First-principles data

rock-salt LaP (space group Fm-3m)
functional: r2SCAN+rVV10
abs. cross section per particle volume (small sphere in water, 400–700 nm): 10 μm²/μm³
abs. cross section per particle volume (small sphere in water, 700–1350 nm): 4.8 μm²/μm³

Cu5Ni (space group Cm)
functional: r2SCAN meta-GGA
abs. cross section per particle volume (small sphere in water, 400–700 nm): 19 μm²/μm³
abs. cross section per particle volume (small sphere in water, 700–1350 nm): 3.8 μm²/μm³

Al3Ag5 (space group Fmm2)
functional: r2SCAN meta-GGA
abs. cross section per particle volume (small sphere in water, 400–700 nm): 14 μm²/μm³
abs. cross section per particle volume (small sphere in water, 700–1350 nm): 2.7 μm²/μm³

Sc4CPS2 (space group P2/m)
functional: r2SCAN meta-GGA
abs. cross section per particle volume (small sphere in water, 400–700 nm): 12 μm²/μm³
abs. cross section per particle volume (small sphere in water, 700–1350 nm): 11 μm²/μm³

Pt8Y (space group I4/mmm)
functional: r2SCAN meta-GGA
abs. cross section per particle volume (small sphere in water, 400–700 nm): 16 μm²/μm³
abs. cross section per particle volume (small sphere in water, 700–1350 nm): 3.3 μm²/μm³

Y8CTe3S3 (space group R-3m)
functional: r2SCAN+rVV10
abs. cross section per particle volume (small sphere in water, 400–700 nm): 24 μm²/μm³
abs. cross section per particle volume (small sphere in water, 700–1350 nm): 8.8 μm²/μm³

CaIr2Al2 (space group P4/nmm)
functional: r2SCAN meta-GGA
abs. cross section per particle volume (small sphere in water, 400–700 nm): 15 μm²/μm³
abs. cross section per particle volume (small sphere in water, 700–1350 nm): 5.7 μm²/μm³

Ga2WTa2 (space group P4/mbm)
functional: r2SCAN meta-GGA
abs. cross section per particle volume (small sphere in water, 400–700 nm): 12 μm²/μm³
abs. cross section per particle volume (small sphere in water, 700–1350 nm): 5.0 μm²/μm³

Ba4Zn6F19 (space group I23)
functional: r2SCAN meta-GGA
abs. cross section per particle volume (small sphere in water, 400–700 nm): 1.1 μm²/μm³
abs. cross section per particle volume (small sphere in water, 700–1350 nm): 6.5 μm²/μm³

FeDySi (space group P4/nmm)
functional: r2SCAN meta-GGA
abs. cross section per particle volume (small sphere in water, 400–700 nm): 19 μm²/μm³
abs. cross section per particle volume (small sphere in water, 700–1350 nm): 6.7 μm²/μm³

La5YP6 (space group C2/m)
functional: r2SCAN+rVV10
abs. cross section per particle volume (small sphere in water, 400–700 nm): 10 μm²/μm³
abs. cross section per particle volume (small sphere in water, 700–1350 nm): 4.7 μm²/μm³

Au2Ba5O2 (space group C2/m)
functional: r2SCAN+rVV10
abs. cross section per particle volume (small sphere in water, 400–700 nm): 31 μm²/μm³
abs. cross section per particle volume (small sphere in water, 700–1350 nm): 13 μm²/μm³

In9Zn2Sr3 (space group Immm)
functional: r2SCAN meta-GGA
abs. cross section per particle volume (small sphere in water, 400–700 nm): 12 μm²/μm³
abs. cross section per particle volume (small sphere in water, 700–1350 nm): 4.1 μm²/μm³

TiBe12 (space group I4/mmm)
functional: r2SCAN meta-GGA
abs. cross section per particle volume (small sphere in water, 400–700 nm): 16 μm²/μm³
abs. cross section per particle volume (small sphere in water, 700–1350 nm): 6.1 μm²/μm³

Cr3VHf2 (space group R-3m)
functional: r2SCAN meta-GGA
abs. cross section per particle volume (small sphere in water, 400–700 nm): 11 μm²/μm³
abs. cross section per particle volume (small sphere in water, 700–1350 nm): 3.2 μm²/μm³

ScZr3Sn2C2 (space group P3m1)
functional: r2SCAN meta-GGA
abs. cross section per particle volume (small sphere in water, 400–700 nm): 15 μm²/μm³
abs. cross section per particle volume (small sphere in water, 700–1350 nm): 6.1 μm²/μm³

Ba2AuIn (space group P4/mmm)
functional: r2SCAN meta-GGA
abs. cross section per particle volume (small sphere in water, 400–700 nm): 36 μm²/μm³
abs. cross section per particle volume (small sphere in water, 700–1350 nm): 7.7 μm²/μm³

PtRh4Y5 (space group P4/mmm)
functional: r2SCAN meta-GGA
abs. cross section per particle volume (small sphere in water, 400–700 nm): 25 μm²/μm³
abs. cross section per particle volume (small sphere in water, 700–1350 nm): 6.0 μm²/μm³

Mo2V2Nb (space group R-3m)
functional: r2SCAN meta-GGA
abs. cross section per particle volume (small sphere in water, 400–700 nm): 11 μm²/μm³
abs. cross section per particle volume (small sphere in water, 700–1350 nm): 3.4 μm²/μm³

OsDy3 (space group Pnma)
functional: r2SCAN meta-GGA
abs. cross section per particle volume (small sphere in water, 400–700 nm): 13 μm²/μm³
abs. cross section per particle volume (small sphere in water, 700–1350 nm): 5.7 μm²/μm³

RuNdSi3 (space group I4mm)
functional: r2SCAN meta-GGA
abs. cross section per particle volume (small sphere in water, 400–700 nm): 13 μm²/μm³
abs. cross section per particle volume (small sphere in water, 700–1350 nm): 4.3 μm²/μm³

Sn4AuSb2 (space group C2/m)
functional: r2SCAN+rVV10
abs. cross section per particle volume (small sphere in water, 400–700 nm): 13 μm²/μm³
abs. cross section per particle volume (small sphere in water, 700–1350 nm): 4.0 μm²/μm³

In6Pt4La (space group I-42m)
functional: r2SCAN meta-GGA
abs. cross section per particle volume (small sphere in water, 400–700 nm): 11 μm²/μm³
abs. cross section per particle volume (small sphere in water, 700–1350 nm): 3.2 μm²/μm³

InAu4Mg3 (space group P4/mmm)
functional: r2SCAN meta-GGA
abs. cross section per particle volume (small sphere in water, 400–700 nm): 7.9 μm²/μm³
abs. cross section per particle volume (small sphere in water, 700–1350 nm): 2.2 μm²/μm³

GaRh2Y (space group P4/mmm)
functional: r2SCAN meta-GGA
abs. cross section per particle volume (small sphere in water, 400–700 nm): 16 μm²/μm³
abs. cross section per particle volume (small sphere in water, 700–1350 nm): 3.9 μm²/μm³

Ta4SiSb2 (space group I4/mcm)
functional: r2SCAN meta-GGA
abs. cross section per particle volume (small sphere in water, 400–700 nm): 12 μm²/μm³
abs. cross section per particle volume (small sphere in water, 700–1350 nm): 4.2 μm²/μm³

lanthanum dialuminide (LaAl2) (space group Imma)
functional: r2SCAN meta-GGA
abs. cross section per particle volume (small sphere in water, 400–700 nm): 12 μm²/μm³
abs. cross section per particle volume (small sphere in water, 700–1350 nm): 4.3 μm²/μm³

Yb3SbIBr2 (space group P4/mmm)
functional: r2SCAN+rVV10
abs. cross section per particle volume (small sphere in water, 400–700 nm): 9.4 μm²/μm³
abs. cross section per particle volume (small sphere in water, 700–1350 nm): 5.3 μm²/μm³

PtY8Te4Se3 (space group R-3m)
functional: r2SCAN+rVV10
abs. cross section per particle volume (small sphere in water, 400–700 nm): 20 μm²/μm³
abs. cross section per particle volume (small sphere in water, 700–1350 nm): 13 μm²/μm³

Ca5Pt2Ag2 (space group Cmce)
functional: r2SCAN meta-GGA
abs. cross section per particle volume (small sphere in water, 400–700 nm): 32 μm²/μm³
abs. cross section per particle volume (small sphere in water, 700–1350 nm): 7.4 μm²/μm³

indium bismuthide (InBi) (space group Immm)
functional: r2SCAN+rVV10
abs. cross section per particle volume (small sphere in water, 400–700 nm): 6.4 μm²/μm³
abs. cross section per particle volume (small sphere in water, 700–1350 nm): 2.9 μm²/μm³

Pd2Au3Sn2 (space group C2/m)
functional: r2SCAN meta-GGA
abs. cross section per particle volume (small sphere in water, 400–700 nm): 20 μm²/μm³
abs. cross section per particle volume (small sphere in water, 700–1350 nm): 3.4 μm²/μm³